| crystal | symmetry | system | theory | remark | result |
|---|---|---|---|---|---|
| boron nitride | P6_3mc | I3 (T2) fault on the (0001) plane | HSE06 on r²SCAN geometries | not checked against measurements | fault energy per unit area -253 mJ/m² |
| the intrinsic stacking fault on (111) in a random fcc Al0.917Cu0.083 alloy | - | without segregation | r²SCAN | this method missed its lab check | fault energy 194 mJ/m² |
| gallium monophosphide | F-43m | four-layer hexagonal inclusion on (111), both interfaces combined | HSE06 on r²SCAN geometries | not checked against measurements | fault energy per unit area 81.8 mJ/m² |
| InAs | P63mc | I1 stacking fault on (0001) | LDA on r²SCAN geometries | not checked against measurements | fault energy per unit area -18.2 mJ/m² |
| ZnTe | F-43m | coherent twin boundary on (111), a rotation twin, with 2×10²⁰ free electrons per cm³ | LDA on r²SCAN geometries | not checked against measurements | fault energy per unit area 12.2 mJ/m² |
| boron monoarsenide | F-43m | shifted (110) APB | LDA on r²SCAN geometries | not checked against measurements | fault energy per unit area 1569 mJ/m² |
| gallium mononitride | P6_3mc | (0001) I2 intrinsic stacking fault, ε_zz = +3% (z ∥ plane normal), enthalpy at the corresponding fixed σ_zz | PBEsol on r²SCAN geometries | not checked against measurements | fault energy per unit area 35.7 mJ/m² |
| hafnium metal | P6_3/mmc | (0001) I2 intrinsic stacking fault | RPBE on r²SCAN geometries | not checked against measurements | fault energy per unit area 292 mJ/m² |
| CdSe | P63mc | I1 stacking fault on (0001) | PBEsol on r²SCAN geometries | not checked against measurements | fault energy per unit area -1.6 mJ/m² |
| InP | F-43m | antiphase boundary on (110), after sliding sideways from the ideal structure, under 2% tensile biaxial strain in the plane | r²SCAN | not checked against measurements | fault energy per unit area 443 mJ/m² |
| intrinsic stacking fault on (111) in a random diamond-cubic Si0.917Sn0.083 alloy | - | solute atoms not allowed to segregate | HSE06 on r²SCAN geometries | the same calculation in r2SCAN missed its lab check | fault energy 46.1 mJ/m² |
| indium mononitride | P6_3mc | IDB*-type inversion domain boundary on the (10-10) plane, n-type, carrier concentration 2×10²⁰ cm⁻³ | LDA on r²SCAN geometries | not checked against measurements | fault energy per unit area 228 mJ/m² |
| gallium monoarsenide | F-43m | coherent twin interface on the (111) plane, rotational twin, p-type, carrier concentration 10×10^20 cm^-3 | LDA on r²SCAN geometries | not checked against measurements | fault energy per unit area 23.2 mJ/m² |
| SiC | P63mc | single Shockley stacking fault (4,2) on (0001), 6H polytype, Zhdanov numbers counted towards the Si face, under 3% compressive strain along the plane's normal, counting the work against that constant stress | HSE06 on r²SCAN geometries | not checked against measurements | fault energy per unit area 2.2 mJ/m² |
| Ag | Fm-3m | intrinsic stacking fault on (111), under 3% compressive strain along the plane's normal, counting the work against that constant stress | RPBE on r²SCAN geometries | not checked against measurements | fault energy per unit area 23.9 mJ/m² |
| hafnium(III) nitride | Fm-3m | (111) CTB centred on a cation layer | PBEsol on r²SCAN geometries | not checked against measurements | fault energy per unit area 23.5 mJ/m² |
| elemental magnesium | P6_3/mmc | (0001) I2 intrinsic stacking fault | RPBE on r²SCAN geometries | not checked against measurements | fault energy per unit area 33.2 mJ/m² |
| Be | P63/mmc | I3 (T2) stacking fault on (0001) | RPBE on r²SCAN geometries | not checked against measurements | fault energy per unit area 456 mJ/m² |
| Ni3Ga | Pm-3m | CSF on the (111) plane, 1/6[11-2] translation, with the structure then moved off ideal parallel to the fault plane | r²SCAN | this method missed its lab check | fault energy per unit area 166 mJ/m² |
| palladium | Fm-3m | coherent twin interface on the (111) plane | RPBE on r²SCAN geometries | not checked against measurements | fault energy per unit area 62.0 mJ/m² |
| IrAl | Pm-3m | antiphase boundary with (110) as its boundary plane, displacement vector 1/2[1-11], after lateral sliding from the ideal structure, 3% compressive strain normal to the plane, including work against that constant stress | r²SCAN | this method missed its lab check | fault energy per unit area 836 mJ/m² |
| Ir3Ta | Pm-3m | coherent twin interface on the (111) plane | LDA on r²SCAN geometries | not checked against measurements | fault energy per unit area -17.6 mJ/m² |
| CuAu | P4/mmm | coherent twin boundary on (111) | r²SCAN | not checked against measurements | fault energy per unit area 4.8 mJ/m² |
| ZnO | P63mc | I2 stacking fault on (0001), under 2% tensile biaxial strain in the plane | r²SCAN | not checked against measurements | fault energy per unit area 102 mJ/m² |
| moly disilicide | I4/mmm | stacking fault in the (110) plane, R = 1/4[1-11], strain along the fault normal ε = −3%, incl. work against the constant normal stress | LDA on r²SCAN geometries | the same calculation in r2SCAN missed its lab check | fault energy per unit area 164 mJ/m² |
| ZnSe | F-43m | antiphase boundary on (110), after sliding sideways from the ideal structure, with 2×10²⁰ free electrons per cm³ | HSE06 on r²SCAN geometries | not checked against measurements; the cell has little or no gap | fault energy per unit area 1941 mJ/m² |
| elemental silicon | Fd-3m | coherent twin interface on the (111) plane, p = 10×10²⁰ cm⁻³ | PBEsol on r²SCAN geometries | not checked against measurements | fault energy per unit area 4.2 mJ/m² |
| (111) intrinsic SF in a zincblende Cd0.5Hg0.5Te mixed crystal with randomly distributed alloy atoms | - | solute atoms not allowed to segregate | r²SCAN | this method missed its lab check | fault energy 16.0 mJ/m² |
| cadmium(II) telluride | F-43m | intrinsic stacking fault (ISF) on (111) | r²SCAN with an RPA correction | - | fault energy per unit area 6.1 mJ/m² |
| copper | Fm-3m | intrinsic stacking fault (ISF) on (111), short repeat cell | RPBE on r²SCAN geometries | the same calculation in r2SCAN missed its lab check on alloys | fault energy per unit area 36.2 mJ/m² |
| the intrinsic stacking fault on (111) in a random zinc-blende In0.5Al0.5P alloy | - | without segregation | HSE06 on r²SCAN geometries | the same calculation in r2SCAN missed its lab check | fault energy 15.4 mJ/m² |
| BeO | P63mc | inversion domain boundary of the type IDB* on (11-20) | PBEsol on r²SCAN geometries | not checked against measurements | fault energy per unit area 255 mJ/m² |